Computed values

* low quartz (silica), native Si interstitial, μ_tot(q = +2) = 0 μB, μ_tot(q = +1) = 1 μB, q = +2 in a metastable atomic configuration: r²SCAN ΔQ (+2/+1) 7.59 amu^½ Å, maximum atomic displacement between charge states +2 and +1 0.80 Å
* iron–rhodium neutral-atom pair in isolation, lowest-energy state found, with respect to the isolated atoms: scalar-relativistic MP2 (remark: not checked against measurements) E_int at R = 0.7 Å 541.8 eV, E_int at R = 0.8 Å 305.1 eV, E_int at R = 0.9 Å 177.7 eV, E_int at R = 1 Å 104.3 eV, E_int at R = 1.1 Å 60.11 eV
* Rh (Fm-3m), free-standing 1.35 nm thick (110) film, 10 atomic layers, 300 K, current along [1-10]: PBEsol on rescaled r²SCAN geometries (remark: not checked against measurements; functionals differ widely on its moments) ballistic conductance per unit width 28.8 G₀/nm, Sharvin conductance per unit area 1.67 ×10¹⁵ S/m², ratio of ballistic conductance per cross-sectional area to that of the bulk 0.717, conductivity relative to bulk at the same constant relaxation time 0.540
* atomic H adsorbed on bare bixbyite In2O3(111), surface coverage 0.56 /nm²: rev-vdW-DF2//r²SCAN+rVV10 (remark: not checked against measurements; a self-trapped state could be lower; the gap nearly closes, so it's sensitive to the cell and method) adsorption energy E_ads (negative = exothermic) -3.77 eV, ΔE_ads relative to ½ H2(g) -1.34 eV